Calculated properties

Q³ α-cristobalite SiO2(101) surface (4.9 SiOH nm⁻²), band of the rock of CH3 bonded to N (the 3rd highest in wavenumber of 3 such; 2 modes per cell) at the reacting site before the step O-Hf(C5H5)(NMe2)(OH)* + H2O → O-Hf(C5H5)(OH)2* + HNMe2 (earlier: HfCp(NMe2)3 binds at O-H and loses NMe2 as HNMe2, then H2O replaces the grafted group's NMe2 with OH, releasing HNMe2), 1.6 nm² surface cell by r2SCAN+rVV10 (remark: such values missed their lab check in r2SCAN+rVV10) -> harmonic band position averaged over modes with intensities as weights 1077 cm-1, harmonic frequency of the deuterated isotopologue (D replacing H) 832 cm-1
amorphous In-Ga-Zn-O (In:Ga:Zn = 2:1:3), Zn atom (bonded to 3 O; to 4 O without the defect; 1.68 Å from the defect) at an O vacancy (charge 0; the missing O was bonded to 1 In, 1 Ga and 1 Zn; nearest metals Ga at 1.7 Å, Zn at 1.7 Å, In at 2.2 Å, In at 3.0 Å and Zn at 3.3 Å) by r²SCAN (remark: such values missed their lab check; a learned potential made the glass) -> zinc-67 quadrupolar coupling C_Q -11.0 MHz, asymmetry ηQ of the quadrupole coupling tensor 0.39
hexagonal La2O3, Al–Y defect pair (AlLa–YLa), charge +1, spin 1/2, about C1 symmetry, nucleus: La with 7 O at 2.37 to 2.87 Å, 2.58 Å from the atom with the most spin by DD-PBE0 on HSE06 geometries (remark: a lower, rearranged state exists) -> net unpaired spin inside the atomic Voronoi polyhedron -0.005 electrons
polar orthorhombic (Pca21) HfO2 with Y on 6.25% of the cation sites and Nb on 6.25% of the cation sites, clamped to the polar phase's (001) plane at +2% biaxial strain, in its own lowest orientation, one quasi-random Hf28Y2Nb2O64 cell by r2SCAN+rVV10 -> effective coordination number of O 3.3, average length of bonds to O 2.135 angstrom
diffusion of the Cu vacancy along the coincidence interface of Al-terminated θ-CuAl2(001) with Ti(0001), matched at 3:15 surface cells, rotated by 15°, Ti strained by 0.1% and -3.6% by RPBE (remark: the same calculation in r2SCAN missed its lab check; an idealized interface; metastable, as the host can rebuild around the defect; not relaxed in its magnetic state; the interface was relaxed in a higher electronic state) -> migration energy along [010] 1.40 eV, migration energy along [-100] 1.40 eV, excess migration barrier over bulk for the easiest direction 0.74 eV, migration barrier in the easiest direction minus the bulk's, plus the segregation energy 0.43 eV
CdSe (F-43m), brittle cleavage parallel to the (110) crystallographic plane, cleaved between atomic layers 2.17 Å apart, each surface terminated by both Cd and Se by r²SCAN (remark: on a k-mesh that may miss the band edges) -> calculated band gap at a rigid opening of 0.15 Å 1.00 eV, calculated band gap at a rigid opening of 0.3 Å 0.98 eV, calculated band gap at a rigid opening of 0.45 Å 0.96 eV, calculated band gap at a rigid opening of 0.6 Å 0.95 eV, calculated band gap at a rigid opening of 0.8 Å 0.93 eV, calculated band gap at a rigid opening of 1.05 Å 0.92 eV
diamond-cubic Ge (Fd-3m), C–vacancy pair (CGe–VGe), at the measured lattice, charge -3, spin 1/2, about Cs symmetry, nucleus: Ge with 4 Ge at 2.45 to 2.46 Å, 5.81 Å from the atom with the most spin by HSE06 -> net unpaired spin inside the atomic Voronoi polyhedron 0.013 electrons, net s-electron spin within the atom's projector augmented-wave sphere 0.001 electrons, atomic p spin population ρp (PAW sphere) 0.007 electrons
the aqueous oxidation of the Si-H bond of Si(OSiH3)(SiH3)2-H (a cluster model of silicon's native oxide) by H2O2 with HF, 3 further explicit waters, etchant at 1 mol/L, its parts already together, multistep oxidation by r2SCAN-D4/SMD//B3LYP-D4 (remark: this method missed its lab check) -> Δ‡G at 25 °C (greatest increase from the reactants or any preceding local minimum) 69.1 kJ/mol, common logarithm of the transition-state theory (TST) rate per bond per second with 1 molar pre-associated etchant at 25 °C 0.7
α-Al2O3 (R-3c), Cl on O's site next to Ga on Al's site, charge 0, spin 1/2, about C1 symmetry, nucleus: O with 3 Al at 1.81 to 1.90 Å and 1 Ga at 2.03 Å, 2.03 Å from the atom with the most spin by r2SCAN on HSE06 geometries (remark: this charge is never the stable one; the sign means little, as η is near 1) -> oxygen-17 quadrupole coupling constant (QCC) -1.40 MHz
gaseous CuH(cod), cod: 1,5-cyclooctadiene by ωB97X-D3(BJ) -> electric dipole magnitude 5.58 D
Se-doped β-Ga2O3 (C2/m, 5.56% of O sites substituted, 3.2×10²¹ cm⁻³), neutral dopant superlattice, 3 Ga nearest neighbors, 1 of them tetrahedrally coordinated, lattice fixed at the undoped r2SCAN value, without SOC by HSE06 on r2SCAN geometries (remark: not checked against measurements) -> number of delocalized host-band carriers per dopant atom 0.00, calculated forbidden energy gap of the dopant-free host 4.151 eV, calculated bandgap from the top of the filled bands to the bottom of the empty bands in the doped cell, on the sampled k-mesh 2.838 eV
one Y atom on free-standing monolayer 1H-MoTe2 with O in place of one Te of the upper face by r2SCAN+rVV10 (remark: not checked against measurements; assumes that the spin changes freely; at its deepest site the atom has taken the place of one Mo, which it pushed off) -> ΔE‡ for passage through the sheet from the most stable site 2.88 eV
supported Bi_2 cluster on SiC(0001) (4H polytype, one terminal H on every top Si site), most favorable adsorption geometry found, cluster unreacted with the surface by r2SCAN+rVV10 (remark: this method missed its lab check; rests on an intact structure that is metastable against reacting with the surface) -> binding energy per atom relative to isolated adatoms (positive = bound) 1.09 eV, adatom detachment energy (one atom, final state an isolated adatom) 2.17 eV
bare Ir(111) substrate, ordered monolayer of the carboxylic acid C5H10O2 (R-COOH → RCOO* + ½ H2, R = butyl), grafting density 4.49 molecules/nm², 2 per simulation cell by BEEF-vdW on rev-vdW-DF2 geometries (remark: not checked against measurements) -> φ (uncoated substrate) 5.72 eV
amorphous In-Ga-Zn-O (In:Ga:Zn = 3:2:1), O atom (bonded to 2 In, 1 Ga and 1 Zn; 3.15 Å from the defect) at an O vacancy (charge 0; the missing O was bonded to 2 In and 2 Ga; nearest metals Ga at 1.7 Å, Ga at 1.8 Å, In at 2.0 Å, In at 2.4 Å and In at 3.5 Å) by HSE06 on r2SCAN geometries (remark: such values missed their lab check; a learned potential made the glass; includes a lasting rearrangement of the glass) -> ¹⁷O C_Q 2.79 MHz
Br-transfer step from adsorbed AlH2Br to the W(110) surface, AlH2Br* → AlH2* + Br* by RPBE//rev-vdW-DF2 -> reaction barrier measured from the adsorbed reactant 0.80 eV, saddle-point energy with respect to the gaseous reactant -2.11 eV
reaction Ti(CH3CH(CH3)O)4* → Ti(CH3CH(CH3)O)3* + CH3CH(CH3)O* on Si-terminated C54-TiSi2(111) by harmonic transition-state theory on RPBE//rev-vdW-DF2 (remark: the reactant is unbound in this method, so this means little) -> log10 of the rate constant of the forward reaction in s⁻¹ at 200 °C -0.9, log10 of the rate constant of the forward reaction in s⁻¹ at 300 °C 1.5, log10 of the rate constant of the forward reaction in s⁻¹ at 400 °C 3.1
amorphous form of In2O3, O atom (neighbours In at 2.06 Å (which has 5 O), In at 2.07 Å (5 O), In at 2.07 Å (6 O); 2.51 Å from the defect) at an O vacancy (charge 0; the missing O was bonded to 4 In; nearest metals In at 1.9 Å, In at 2.0 Å, In at 2.4 Å, In at 2.5 Å and In at 3.6 Å), 1 eV broadening, energies calibrated against the measured ZnO peak by r2SCAN with a full core hole (remark: not checked against measurements; a learned potential made the glass; it may ionize in a larger cell) -> absolute height of the 1st of 4 peaks in the oxygen K-edge absorption spectrum 0.86 Mb, X-ray absorption cross-section σ at the 2nd of 4 O K-edge peaks 0.76 Mb, photoabsorption cross-section σ at the 3rd of 4 O K-edge peaks 0.72 Mb, absolute height of the 4th of 4 oxygen K-edge XAS peaks 0.34 Mb
Co substituting for Cu at the coincidence interface of Al-terminated θ-CuAl2(001) with Ta-terminated WC-type TaN(0001), solute coverage 1 atom per 1.08 nm², 3:15 coincidence cell, 15° rotation, TaN strained 0.1% and -3.7% by RPBE (remark: the same calculation in r2SCAN missed its lab check; an idealized interface, with no sites tried inside the TaN; the conductor would break within itself first; the fracture surfaces are metastable) -> Rice-Wang strengthening energy per solute atom (positive = strengthening, negative = embrittling), solute remaining on the CuAl2 surface 0.20 eV
CHC adsorbed on Si-terminated NbSi2(10-12) precovered with 11.7 Si per nm², 1.53 nm² cell by optB88-vdW//rev-vdW-DF2 (remark: the same calculation in rev-vdW-DF2 missed its lab check on clean surfaces; the surface itself rearranges; the layer has a lower arrangement that the search missed) -> E_f (vs. CH4(g), H2(g)) 2.91 eV, E_ads − E_ads(clean surface), positive if weaker 0.82 eV
Si0.5Ge0.5(100)-(2×1), with one H on each dimer atom, recoil ejection of H from the surface, kick 25° from the outward normal at a random open azimuth to the H atom, which has 1 H-Ge bond to the surface and is outermost, 1.22 nm² cell at 0 K by r²SCAN (remark: not checked against measurements) -> ΔE for removal of neutral H to infinity (all atoms frozen) 3.17 eV
gaseous SnMeF, name: fluoro(methyl)tin by binary-encounter-Bethe (BEB) theory on Hartree-Fock orbitals with an ωB97M-V threshold (remark: this method missed its lab check) -> maximum total electron ionization cross section σ_max 7.65 Å²
F at the Σ11 (332)[1-10] symmetric tilt grain boundary in fcc Cu, substituting on the most compressed Cu site, one solute atom per 1.20 nm² by r²SCAN (remark: this method missed its lab check) -> impurity segregation energy with respect to the substitutional position in bulk Cu (negative = attractive) -0.04 eV
reactant complex of the gas-phase abstraction Sc(Me-amd)Cp2 + OH → Sc(CH3NC(CH2)NCH3)Cp2 + H2O, doublet; Me-amd: N,N'-dimethylacetamidinate by r2SCAN-D4//ωB97X-D3(BJ) (remark: not checked against measurements) -> H(298 K) − ΣH(free reactants, 298 K) -46.5 kJ/mol